TS of the ligand exchange Rh(CH<sub>2</sub>CHCH<sub>2</sub>)<sub>3</sub>(g) + SiH(CH<sub>3</sub>)<sub>3</sub>(g) → RhH(CH<sub>2</sub>CHCH<sub>2</sub>)<sub>2</sub>(g) + Si(CH<sub>2</sub>CHCH<sub>2</sub>)(CH<sub>3</sub>)<sub>3</sub>(g), along the singlet reaction coordinate by ωB97X-D3(BJ) => Si-C distance (forming bond) 2.22 Å, Si-C Mayer bond order (forming bond) 0.55
amorphous SiO<sub>2</sub> with 4.1 OH per 100 Å² of surface, reaction O-H* + MoCl5 → O-MoCl4* + HCl at a full inhibitor layer of 2,2,6,6-tetramethyl-3,5-heptanedione (enol) (bound by Hthd + OH* → C11H19O2* + H2O; 1.4 per nm²), 1.45 nm² supercell, gas pressure 10 Pa by transition-state theory on r²SCAN+rVV10 (remark: not checked against measurements; one patch of a glass that a learned potential made; the reference layer relaxed to a lower form; the slab has a lower form; with estimated vibrations) => log10 of the net rate per site in s⁻¹, ignoring competing reactions (250 °C) -5.3, log10 of the net rate per site in s⁻¹, ignoring competing reactions (400 °C) -4.5, log10 of the net rate per site in s⁻¹, ignoring competing reactions (550 °C) -3.9
perovskite-phase SrTiO<sub>3</sub> with La occupying 1 of the Sr sites and Al occupying 1 of the Ti sites in 4 formula units, energetically most favorable arrangement found, (001) epilayer at -3% biaxial strain, P2 space group, pseudocubic frame with a ≤ b by PBEsol on r²SCAN+rVV10 geometries (remark: not checked against measurements; for one orientation of the dopants) => mean Born effective charge of Sr along a 2.57 e, mean Born effective charge of Sr along b 2.49 e, mean Born effective charge of Sr along c 2.68 e, mean Born effective charge of La along a 4.09 e, mean Born effective charge of La along b 4.39 e, mean Born effective charge of La along c 4.41 e
wurtzite AlN(0001) thin-film capacitor with its top and bottom W(110) electrodes shorted together, 10-cation-layer monodomain film, abrupt interfaces, body-centered cubic tungsten strained to match by RPBE on r²SCAN+rVV10 geometries (remark: not checked against measurements) => out-of-plane electric field in the film (negative if it opposes the polarization) 3.8 MV/cm
dissociation of gaseous SnCl<sub>2</sub>(CO) into SnCl<sub>2</sub> and CO by r²SCAN-D4//ωB97X-D3(BJ) (remark: not checked against measurements) => bond dissociation energy at 0 K 0.20 eV
Ni segregant at the Ti-terminated Mo(110)/TiN(111) coincidence interface, substituting on the most open Mo site, one solute atom per 0.98 nm², matched at 14:13 surface cells, rotated by 0.8°, TiN strained by 0.2% and -2.7% by r2SCAN (remark: not checked against measurements; an idealized interface, with no sites tried inside the TiN) => segregation energy from a substitutional site in bulk Mo (negative if bound) -0.26 eV
amorphous indium gallium zinc oxide with an atomic ratio of In:Ga:Zn = 1:4:1, Ga atom (bonded to 5 O; 2.34 Å from the defect) at an O vacancy holding one H (charge +1; as H on metal; the missing O was bonded to 3 Ga; nearest metals Ga at 1.8 Å, Ga at 2.3 Å, Ga at 2.8 Å, Ga at 3.0 Å and Ga at 3.1 Å) by HSE06 on r²SCAN geometries (remark: such values missed their lab check; a learned potential made the glass) => quadrupole coupling C_Q of ⁷¹Ga 23.1 MHz
the aqueous cleavage of the Si-O bond of SiF3-OSiH3 (a cluster model of SiO2) by acid hydrolysis with H3O⁺, 3 further explicit waters, etchant at 1 mol/L, associative path by ωB97M-V/SMD//B3LYP-D4 (remark: this method missed its lab check; probably too high, as the hydronium must stay beside the bond) => Gibbs energy of the third intermediate relative to the separated reactants (adduct, 25 °C) 58.0 kJ/mol, Gibbs energy of the fourth transition state relative to the separated reactants (Si-O breaks, 25 °C) 64.8 kJ/mol, Gibbs energy of the product complex relative to the separated reactants (25 °C) 55.3 kJ/mol
substitutional Cl at the Al site 2.1 Å below the Al/Ru-terminated RuAl(110) surface by rev-vdW-DF2 (remark: this method missed its lab check on pure metals) => substitution energy (Cl taken from gaseous HCl minus ½ H2, Al returned to solid Al) 4.54 eV, segregation energy (from the like site 4.2 Å deep, negative if this site is favored) -0.17 eV
silicon-I, Au<sub>Si</sub>-In<sub>Si</sub>, spin magnetic moments of 1 and 2 μB in charge states +1 and 0, respectively by DD-r²SCAN (remark: the spin is unsure; such values missed their lab check) => relaxation energy (charge +1, from the geometry of charge 0) 0.05 eV, Huang Rhys factor (charge +1, from the geometry of charge 0) 3.6, effective phonon energy (charge +1, along the +1/0 configuration coordinate) 14 meV, relaxation energy (charge 0, from the geometry of charge +1) 0.07 eV, Huang Rhys factor (charge 0, from the geometry of charge +1) 4.6, effective phonon energy (charge 0, along the +1/0 configuration coordinate) 15 meV
Mo (Im-3m), free-standing 1.1 nm thick (100) film, 7 atomic layers, with 10.1 F atoms/nm² adsorbed in an ordered layer on the top face, 300 K, current along [011] by r2SCAN (remark: not checked against measurements; its moments are unsure; a lower magnetic state may have been missed) => ballistic conductance per width (Fermi level shifted by -0.2 eV) 11.7 G₀/nm, ballistic conductance per width (Fermi level shifted by -0.1 eV) 11.3 G₀/nm, ballistic conductance per width (Fermi level shifted by +0.1 eV) 12.1 G₀/nm, ballistic conductance per width (Fermi level shifted by +0.2 eV) 12.4 G₀/nm
14-cation-layer α-Ga<sub>2</sub>O<sub>3</sub>(01-12) slab (corundum, R-3c) in vacuum, indices defined for lattice constants 5.0, 5.0, 13.4 Å, nothing adsorbed by r²SCAN+rVV10 (remark: not checked against measurements) => mean bond length in cation layer 7 (counted from the surface, mean of both faces) 1.983 Å